First-principles data

Task: estimate the PBE+U result for Ca₅HfMn₄O₁₅ (R3̄m).
Answer: largest spin moment on one atom 2.940 μB

Q: What does GGA-PBE give for ordered AlP₀.₅As₀.₅ (R3m)?
A: The electron effective mass is 0.33 m_e.

Q: What does GGA-PBEsol give for Cd₂MgO₄Zn (P3m1)?
A: The formation energy is -1.5 eV/atom.

Task: estimate the rSCAN result for AlAsGaSb (P3m1) (at 0.5 GPa).
Answer: volume 26 Å³/atom